Task: estimate the r2SCAN meta-GGA result for Ca2Pd4AgGa3 [P-4m2].
Answer: mean Bader charge on calcium atoms 1.44 e, mean Bader charge on palladium atoms -0.81 e, mean Bader charge on silver atoms -0.23 e and mean Bader charge on gallium atoms 0.20 e

Task: estimate the r2SCAN meta-GGA result for monoclinic Ir2Mg3Sr2 [C2/m, #12].
Answer: mean Bader charge on strontium atoms 1.25 e, mean Bader charge on magnesium atoms 1.27 e and mean Bader charge on iridium atoms -3.15 e

Task: estimate the r2SCAN meta-GGA result for orthorhombic AgMg2Y [Cmcm, #63].
Answer: mean Bader charge on yttrium atoms 1.41 e, mean Bader charge on magnesium atoms 0.96 e and mean Bader charge on silver atoms -3.15 e

Task: estimate the r2SCAN+rVV10 result for rhombohedral C27H34N6RuSi3 [R3, #146].
Answer: mean Bader charge on nitrogen atoms -1.46 e, mean Bader charge on hydrogen atoms 0.04 e, mean Bader charge on ruthenium atoms -0.26 e, mean Bader charge on silicon atoms 2.36 e and mean Bader charge on carbon atoms 0.03 e

Q: What does r2SCAN meta-GGA give for monoclinic Eu2LiSi3 [C2/m, #12]?
A: The mean Bader charge on lithium atoms is 0.84 e, the mean Bader charge on europium atoms is 1.27 e and the mean Bader charge on silicon atoms is -1.13 e.

Q: What does r2SCAN meta-GGA give for Mn5Rh [Cmmm]?
A: The mean Bader charge on manganese atoms is 0.24 e and the mean Bader charge on rhodium atoms is -1.21 e.

Q: What does r2SCAN meta-GGA give for Y3BiO7 [P-1]?
A: The mean Bader charge on yttrium atoms is 2.26 e, the mean Bader charge on bismuth atoms is 2.61 e and the mean Bader charge on oxygen atoms is -1.34 e.

Q: What does r2SCAN meta-GGA give for Ti2GeN [R-3m]?
A: The mean Bader charge on titanium atoms is 1.49 e, the mean Bader charge on germanium atoms is -1.05 e and the mean Bader charge on nitrogen atoms is -1.92 e.

Task: estimate the r2SCAN+rVV10 result for monoclinic GaLaSe2 [Pm, #6].
Answer: mean Bader charge on lanthanum atoms 1.73 e, mean Bader charge on gallium atoms 0.42 e and mean Bader charge on selenium atoms -1.08 e

Task: estimate the r2SCAN meta-GGA result for YMgZn4 [F-43m].
Answer: mean Bader charge on yttrium atoms 1.48 e, mean Bader charge on magnesium atoms 1.52 e and mean Bader charge on zinc atoms -0.75 e

Q: What does r2SCAN+U give for PbNiTeO6 [P-31c]?
A: The mean Bader charge on lead atoms is 2.18 e, the mean Bader charge on nickel atoms is 1.44 e, the mean Bader charge on tellurium atoms is 3.38 e and the mean Bader charge on oxygen atoms is -1.17 e.

Task: estimate the r2SCAN meta-GGA result for rhombohedral CdLi2GeCl6 [R3, #146].
Answer: mean Bader charge on lithium atoms 0.92 e, mean Bader charge on cadmium atoms 1.24 e, mean Bader charge on germanium atoms 1.21 e and mean Bader charge on chlorine atoms -0.71 e

Q: What does r2SCAN+rVV10 give for monoclinic CaGeSe2 [P21/m, #11]?
A: The mean Bader charge on calcium atoms is 1.48 e, the mean Bader charge on germanium atoms is 0.73 e and the mean Bader charge on selenium atoms is -1.11 e.

Q: What does r2SCAN+rVV10 give for triclinic C18H13NO4 [P-1, #2]?
A: The mean Bader charge on carbon atoms is 0.25 e, the mean Bader charge on hydrogen atoms is 0.12 e, the mean Bader charge on oxygen atoms is -1.18 e and the mean Bader charge on nitrogen atoms is -1.29 e.

Task: estimate the r2SCAN meta-GGA result for La6AgAu [I4/mmm].
Answer: mean Bader charge on lanthanum atoms 0.51 e, mean Bader charge on silver atoms -1.31 e and mean Bader charge on gold atoms -1.72 e

Q: What does r2SCAN meta-GGA give for monoclinic GaMnCuSe3 [Cm, #8]?
A: The mean Bader charge on copper atoms is 0.42 e, the mean Bader charge on manganese atoms is 1.11 e, the mean Bader charge on gallium atoms is 1.07 e and the mean Bader charge on selenium atoms is -0.87 e.